DFT results

We ran HSE06 hybrid DFT on the complex formed by Ti incorporated on the Zr sublattice and Ge incorporated on the Zr sublattice (Ti_Zr–Ge_Zr) in monoclinic zirconia in P21/c (charge +1, spin 1/2, about C1 symmetry, nucleus: O with 3 Zr at 2.12 to 2.22 Å and 1 Ti at 2.37 Å, 2.51 Å from the atom with the most spin) (remark: a lower, rearranged state exists) and found that its principal component of A(¹⁷O) with the smallest absolute value is -1.87 MHz, its ¹⁷O principal hyperfine coupling constant (middle by magnitude) is -1.94 MHz, its ¹⁷O principal hyperfine coupling constant (largest in magnitude) is -12.3 MHz and its core correction A_1c to the ¹⁷O Fermi-contact hyperfine coupling is 2.60 MHz.
We ran HSE06 hybrid DFT on the complex formed by a missing O atom and Ti incorporated on the Hf sublattice (v_O–Ti_Hf) in ferroelectric orthorhombic hafnium oxide (charge -1, spin 1/2, on the O site with 4 Hf at a mean 2.18 Å, about C1 symmetry, nucleus: O with 3 Hf at 2.09 to 2.25 Å and 1 Ti at 2.13 Å, 2.13 Å from the atom with the most spin) (remark: the electron may be partly the host's own) and found that its principal component of A(¹⁷O) with the smallest absolute value is -3.58 MHz, its ¹⁷O principal hyperfine coupling constant (middle by magnitude) is 3.87 MHz, its ¹⁷O principal hyperfine coupling constant (largest in magnitude) is 4.12 MHz and its core correction A_1c to the ¹⁷O Fermi-contact hyperfine coupling is 0.61 MHz.
When Ga on Al's site next to Si on Al's site in α-Al2O3 in R-3c (charge 0, spin 1/2, about C3 symmetry, nucleus: O with 4 Al at 1.86 to 2.00 Å, 3.09 Å from the atom with the most spin, mean of 3 alike) is calculated with HSE06 hybrid DFT (remark: this charge is never the stable one), the principal component of A(¹⁷O) with the smallest absolute value is -6.87 MHz, the ¹⁷O principal hyperfine coupling constant (middle by magnitude) is -6.90 MHz, the ¹⁷O principal hyperfine coupling constant (largest in magnitude) is -8.72 MHz and the core correction A_1c to the ¹⁷O Fermi-contact hyperfine coupling is 0.13 MHz.
We ran HSE06 hybrid DFT on the complex formed by a missing O atom and Na incorporated on the Mg sublattice (v_O–Na_Mg) in B1 magnesium oxide (charge 0, spin 1/2, about C4v symmetry, nucleus: O with 6 Mg at 2.09 to 2.14 Å, 3.67 Å from the atom with the most spin, mean of 4 alike) and found that its principal component of A(¹⁷O) with the smallest absolute value is -13.1 MHz, its ¹⁷O principal hyperfine coupling constant (middle by magnitude) is -13.1 MHz, its ¹⁷O principal hyperfine coupling constant (largest in magnitude) is -22.0 MHz and its core correction A_1c to the ¹⁷O Fermi-contact hyperfine coupling is 2.08 MHz.
We ran HSE06 hybrid DFT on Ca on Ga's site next to interstitial H in β-Ga2O3 in C2/m (charge +1, spin 1/2, on the Ga site with 6 O at a mean 2.00 Å, about C1 symmetry, nucleus: O with 3 Ga at 1.84 to 1.98 Å, 2.78 Å from the atom with the most spin) and found that its principal component of A(¹⁷O) with the smallest absolute value is -2.27 MHz, its ¹⁷O principal hyperfine coupling constant (middle by magnitude) is -2.54 MHz, its ¹⁷O principal hyperfine coupling constant (largest in magnitude) is -38.4 MHz and its core correction A_1c to the ¹⁷O Fermi-contact hyperfine coupling is 9.99 MHz.